At the PET-MAD-S 1.6 (machine-learned potential) level, In$_5$Ni$_2$Zr [I4/mmm, no. 139] (biaxially strained by +1.5% in the (001) plane) shows an energy relative to the unstrained cell of 3.613 meV/atom and a mean in-plane stress, positive in tension of 2.047 GPa.